Simulation summary

compound & symmetry & case & functional & e²Qq/h of ¹¹⁵In [MHz] & spin density integrated over the atom's Voronoi cell [electrons] \\
\hline
InGaZnO$_{4}$ & P2/m & technetium on the gallium site, Ga and Zn ordered in rows, charge +2, spin 1, about Cs symmetry, nucleus: In with 6 O at 2.15 to 2.31 Å, 3.67 Å from the atom with the most spin & DD-PBE0 on HSE06 geometries & 220 & 0.004 \\